Computed values

[DFT-r2SCAN] N₄Ti₆Zn [Cmcm, No. 63], carbon at an interstitial site (Cᵢ): binding energy of a single interstitial C atom = -1.24 eV, change in cell volume induced by one extra carbon atom = 10.1 Å³, net cell magnetic moment change ΔM for one added C atom = 0.00 Bohr magnetons
[DFT-r2SCAN] NbW₅ [Cmmm, No. 65], carbon at an interstitial site (Cᵢ) (remark: sensitive to the k-mesh): binding energy of a single interstitial C atom = -0.99 eV
[DFT-r2SCAN] Hf2NbC2 [C2/c], interstitial C: binding energy of a single interstitial C atom = 2.14 eV, change in cell volume induced by one extra carbon atom = -0.4 Å³, net cell magnetic moment change ΔM for one added C atom = 0.00 Bohr magnetons
[DFT-r2SCAN] Hf3ZrN4 [P63/mmc], interstitial C (remark: with one N atom pushed out of its site): binding energy of a single interstitial C atom = -3.61 eV, change in cell volume induced by one extra carbon atom = 10.7 Å³
[DFT-PBEsol] As₃Sc₄Te [Cmmm, No. 65], carbon at an interstitial site (Cᵢ): binding energy of a single interstitial C atom = -2.98 eV, change in cell volume induced by one extra carbon atom = 6.8 Å³, net cell magnetic moment change ΔM for one added C atom = 0.00 Bohr magnetons
[DFT-r2SCAN] BNZr₂ [Cmcm, No. 63], carbon at an interstitial site (Cᵢ): binding energy of a single interstitial C atom = 0.29 eV, change in cell volume induced by one extra carbon atom = 6.7 Å³, net cell magnetic moment change ΔM for one added C atom = 0.00 Bohr magnetons
[DFT-r2SCAN] Mg₄N₄Zr [P-1, No. 2], carbon at an interstitial site (Cᵢ): binding energy of a single interstitial C atom = -2.85 eV, change in cell volume induced by one extra carbon atom = 5.7 Å³, net cell magnetic moment change ΔM for one added C atom = 0.00 Bohr magnetons
[DFT-r2SCAN] BiLuO₂ [R-3m, No. 166], carbon at an interstitial site (Cᵢ): binding energy of a single interstitial C atom = -3.28 eV, change in cell volume induced by one extra carbon atom = 3.6 Å³, net cell magnetic moment change ΔM for one added C atom = 0.00 Bohr magnetons
[DFT-r2SCAN] Co2AlSi2 [P-3m1], interstitial C: binding energy of a single interstitial C atom = -2.43 eV, change in cell volume induced by one extra carbon atom = 9.3 Å³, net cell magnetic moment change ΔM for one added C atom = 0.00 Bohr magnetons
[DFT-r2SCAN] NiPdSi₂ [P2₁/m, No. 11], carbon at an interstitial site (Cᵢ): binding energy of a single interstitial C atom = -2.26 eV, change in cell volume induced by one extra carbon atom = 8.0 Å³, net cell magnetic moment change ΔM for one added C atom = 0.00 Bohr magnetons
[DFT-r2SCAN] Al₃C₈V₁₂ [P6₃/mcm, No. 193], native carbon interstitial (Cᵢ): binding energy of a single interstitial C atom = -0.40 eV, change in cell volume induced by one extra carbon atom = 1.1 Å³, net cell magnetic moment change ΔM for one added C atom = 0.00 Bohr magnetons
[DFT-r2SCAN] B₂Fe₆Ga [Immm, No. 71], carbon at an interstitial site (Cᵢ): binding energy of a single interstitial C atom = -1.28 eV, change in cell volume induced by one extra carbon atom = 5.9 Å³, net cell magnetic moment change ΔM for one added C atom = -1.32 Bohr magnetons
[DFT-r2SCAN] Lu2Ru2O7 [Fd-3m], interstitial C (remark: may include the filling of a band): binding energy of a single interstitial C atom = -2.76 eV
[DFT-r2SCAN] Mg₃Si₂ [P4/mbm, No. 127], carbon at an interstitial site (Cᵢ) (remark: sensitive to the k-mesh): binding energy of a single interstitial C atom = -1.25 eV
[DFT-r2SCAN] B₂Fe₅Si [I4/mcm, No. 140], carbon at an interstitial site (Cᵢ): binding energy of a single interstitial C atom = -2.75 eV, change in cell volume induced by one extra carbon atom = 4.1 Å³, net cell magnetic moment change ΔM for one added C atom = -1.69 Bohr magnetons
[r2SCAN+rVV10] InTe₅ [Cm, No. 8], carbon at an interstitial site (Cᵢ): binding energy of a single interstitial C atom = -2.64 eV, change in cell volume induced by one extra carbon atom = 42.6 Å³, net cell magnetic moment change ΔM for one added C atom = 0.00 Bohr magnetons
[DFT-r2SCAN] Nb2C [P-3m1], interstitial C: binding energy of a single interstitial C atom = 0.88 eV, change in cell volume induced by one extra carbon atom = 3.2 Å³, net cell magnetic moment change ΔM for one added C atom = 0.00 Bohr magnetons
[DFT-r2SCAN] N₄ScZr₃ [Pm-3m, No. 221], carbon at an interstitial site (Cᵢ) (remark: sensitive to the k-mesh): binding energy of a single interstitial C atom = -4.13 eV
[DFT-r2SCAN] CuGe₆₄ [R-3m, No. 166], carbon at an interstitial site (Cᵢ): binding energy of a single interstitial C atom = -3.26 eV, change in cell volume induced by one extra carbon atom = 6.7 Å³, net cell magnetic moment change ΔM for one added C atom = 0.00 Bohr magnetons
[DFT-r2SCAN] Ca₂Hf₇O₁₆ [R-3, No. 148], carbon at an interstitial site (Cᵢ): binding energy of a single interstitial C atom = -5.41 eV, change in cell volume induced by one extra carbon atom = 10.1 Å³, net cell magnetic moment change ΔM for one added C atom = 0.00 Bohr magnetons
[DFT-r2SCAN] Al₃CZr₃ [Fd-3m, No. 227], native carbon interstitial (Cᵢ): binding energy of a single interstitial C atom = 1.50 eV, change in cell volume induced by one extra carbon atom = 2.7 Å³, net cell magnetic moment change ΔM for one added C atom = 0.00 Bohr magnetons
[r2SCAN+rVV10] Sb₅Sc₆Te [C2/m, No. 12], carbon at an interstitial site (Cᵢ): binding energy of a single interstitial C atom = -2.69 eV, change in cell volume induced by one extra carbon atom = 18.3 Å³, net cell magnetic moment change ΔM for one added C atom = 0.00 Bohr magnetons
[DFT-PBEsol] Ba2Nb5O9 [P4/mmm], interstitial C: binding energy of a single interstitial C atom = -0.01 eV, change in cell volume induced by one extra carbon atom = 7.1 Å³, net cell magnetic moment change ΔM for one added C atom = 0.00 Bohr magnetons
[r2SCAN+rVV10] Hg3BeTe4 [P-43m], interstitial C: binding energy of a single interstitial C atom = -4.49 eV, change in cell volume induced by one extra carbon atom = 8.5 Å³, net cell magnetic moment change ΔM for one added C atom = 0.00 Bohr magnetons
[DFT-r2SCAN] C₅HfZr₄ [I4/mmm, No. 139], native carbon interstitial (Cᵢ): binding energy of a single interstitial C atom = -3.28 eV, change in cell volume induced by one extra carbon atom = 12.1 Å³, net cell magnetic moment change ΔM for one added C atom = 0.00 Bohr magnetons
[r2SCAN+rVV10] Mg2ZnTe3 [Cc], interstitial C: binding energy of a single interstitial C atom = -5.07 eV, change in cell volume induced by one extra carbon atom = 7.5 Å³, net cell magnetic moment change ΔM for one added C atom = 0.00 Bohr magnetons
[DFT-r2SCAN] Pt₃Si₂ [Cmcm, No. 63], carbon at an interstitial site (Cᵢ): binding energy of a single interstitial C atom = -2.48 eV, change in cell volume induced by one extra carbon atom = 8.4 Å³
[DFT-r2SCAN] N₄O₈Zr₇ [P1, No. 1], carbon at an interstitial site (Cᵢ): binding energy of a single interstitial C atom = -3.64 eV, change in cell volume induced by one extra carbon atom = 4.7 Å³, net cell magnetic moment change ΔM for one added C atom = 0.00 Bohr magnetons
[DFT-r2SCAN] Au₃Pd₄ [R-3m, No. 166], carbon at an interstitial site (Cᵢ): binding energy of a single interstitial C atom = -0.22 eV, change in cell volume induced by one extra carbon atom = 7.5 Å³, net cell magnetic moment change ΔM for one added C atom = -3.8 Bohr magnetons
[DFT-r2SCAN] AsCuMn [Pnma, No. 62], carbon at an interstitial site (Cᵢ) (remark: may include the filling of a band): binding energy of a single interstitial C atom = -3.21 eV
[DFT-r2SCAN] C₇Y₄ [P2₁/c, No. 14], native carbon interstitial (Cᵢ) (remark: may include the filling of a band): binding energy of a single interstitial C atom = -0.67 eV
[DFT-r2SCAN] Ir₃Si₂ [P-3m1, No. 164], carbon at an interstitial site (Cᵢ): binding energy of a single interstitial C atom = -3.32 eV, change in cell volume induced by one extra carbon atom = 10.0 Å³, net cell magnetic moment change ΔM for one added C atom = 0.00 Bohr magnetons